DFT results

α-cristobalite SiO$_{2}$(101) with 4.9 Q³ silanols per nm², reaction Ru(tmm)(CO)3 → Ru(tmm)(CO)2* + CO (Ru(tmm)(CO)3 = tricarbonyl(trimethylenemethane)ruthenium) at a full inhibitor layer of (dimethylamino)trimethylsilane (bound by SiMe3(NMe2) + H* → SiC3H9* + C2H7N; 2.5 per nm²), slab cell with a surface area of 1.63 nm² by r2SCAN+rVV10 → reacting Ru-O distance at the transition state 2.70 Å, reacting Ru-C distance at the transition state 2.63 Å
W(110) (clean surface), reaction Mo(MeCp)(CO)2(NO) → O* + C8H7MoNO2* (Mo(MeCp)(CO)2(NO) = dicarbonyl(methylcyclopentadienyl)(nitrosyl)molybdenum) at a full inhibitor layer of aniline (bound by aniline → C6H6N* + ½ H2; 2.7 per nm²), 1.48 nm² periodic slab, gas held at 10 Pa by transition-state theory on r2SCAN+rVV10 (remark: not checked against measurements; a product has no bond to the surface, and might desorb; from a constrained structure, not a true saddle; the top is only an upper limit; the top may be a constrained point on the way into the layer; with estimated vibrations) → log10 of the net rate per site in s⁻¹, ignoring competing reactions (150 °C) 4.2
bare NiSi(010), in the setting Pnma, whose b is the shortest axis, reaction RuCp2 → C10H9Ru* + H* (by C-H scission; RuCp2 = bis(cyclopentadienyl)ruthenium), 1.13 nm² cell by r2SCAN+rVV10 (remark: not checked against measurements; the slab has a lower form) → reaction energy (from the separated reactants to the adsorbed products) -1.76 eV
Si(100)-(2×1), with one H on each dimer atom, carrying the product of Ru(PhEt)(Et-chd) → Ru(PhEt)* + Et-chd, reaction RuH(PhEt)* + H2 → RuH2(PhEt·H)*, slab cell with a surface area of 1.18 nm² by HSE06-D3(BJ)//r2SCAN+rVV10 (remark: not checked against measurements; the path runs on past a lower product; the precursor's own reaction is doubtful) → reaction energy (from the separated reactants to the adsorbed products) 0.94 eV